DFT results

Formula	Case	Method	Remark	Result
F in an interstitial site at the commensurate IrAl(110)/low-quartz SiO2(0001) interface with O termination on the SiO2 side	1 solute per 1.27 nm², 10:6 surface unit cell match, twist angle 0°, SiO2 strain 1.4% and -0.6%	DFT-r2SCAN	this method missed its lab check; an idealized interface, with no sites tried inside the SiO2; the partner has distorted; the host has moments that may be an artifact; the conductor would break within itself first; the fracture surfaces are metastable; the bare oxygen-rich face may have a lower form	Rice-Wang change in the work of separation per solute atom (negative if embrittling) (solute on the IrAl fracture surface) -1.58 eV; change in the work of separation per area (solute on the IrAl fracture surface) -0.20 J/m²
Au at the Σ5 (001) twist grain boundary in fcc Cu	one solute atom per 0.64 nm²	RPBE	only its sign in r2SCAN was checked against measurements	Rice-Wang change in the work of separation per solute atom (negative if embrittling) (solute at its most stable site on either fracture surface) -0.10 eV